Crystal & Symmetry & System & Method & Remark & Result & measured \\
\hline
CsSbI4 & C2/c & (010) surface & r2SCAN+rVV10 & - & VBM depth below vacuum 6.2 eV & - \\
Cu2ZnSnTe2Se2 & C2 & - & r2SCANh & - & cell volume per atom 26 Å³ per atom & - \\
erbium magnesium selenide (Er$_{2}$MgSe$_{4}$) & Pnma, orthorhombic & (101) facet, against: water & band alignment in G0W0 (on r2SCAN's bands) & about 1.5 eV more on a face of like energy; 4f levels left out & G0W0 ionization potential 6.25 eV; E$_{vac}$ − E$_{CBM}$ (G_0W_0) 2.57 eV; hole driving force for water oxidation (G0W0, pH 7) 1.00 eV & - \\
half-Heusler PdMgSb (110) & - & - & r2SCAN meta-GGA & - & r2SCAN-calculated hydrogen adsorption energy ΔE_H -0.15 eV & - \\
barium manganese oxide (Ba$_{3}$Mn$_{2}$O$_{8}$) & R$\bar{3}$m, rhombohedral & - & r2SCAN meta-GGA & - & density ρ 5.34 g/cm^3; energy relative to competing phases -62 meV per atom; cohesive energy 5.28 eV/atom & density 5.25 g/cm³ \\
rubidium silver bismuth oxide (RbAgBi$_{2}$O$_{4}$) & C2/m, monoclinic & - & r2SCAN meta-GGA & - & shear modulus G 15 GPa; E 38 GPa & - \\
CaMg$_{11}$Al intermetallic & C2/m, monoclinic & - & revTPSS & - & E$_{f}$ 0.0 eV/atom & - \\
double perovskite IrCaSr$_{2}$O$_{6}$ & - & - & r2SCAN meta-GGA & - & magnetic moment per atom 0.0 μB/atom & - \\